* HfLi$_{2}$O$_{3}$ in C2/c, N on the O site, 4c site (0.25, 0.25, 0): r2SCAN with HSE06 band edges (remark: further charges may be stable) no. of unpaired electrons for defect charge +3 2, no. of unpaired electrons for defect charge +1 2, no. of unpaired electrons for defect charge 0 1, no. of unpaired electrons for defect charge -1 0.00
* Bi$_{3}$ScBa$_{3}$ in P2$_{1}$/c, (001) face, Ba-terminated, with Bi beneath: r2SCAN+rVV10 mean in-plane tensile surface stress 0.1 N/m
* BaSr2ZnO4 in Cmcm, (100) surface, ending in BaSr2ZnO4 over BaSr2ZnO4: DFT (r2SCAN) out-of-plane displacement of outer barium atoms (positive away from the slab centre) -0.19 Å, out-of-plane displacement of outer strontium atoms (positive away from the slab centre) -0.07 Å, out-of-plane displacement of outer zinc atoms (positive away from the slab centre) 0.55 Å
* NiNa$_{2}$RbO$_{2}$ in I4/mmm, (100) face, NiNa2RbO2-terminated, with NiNa2RbO2 beneath, from the bulk band edges: hybrid DFT (HSE06) ionization potential 3.42 eV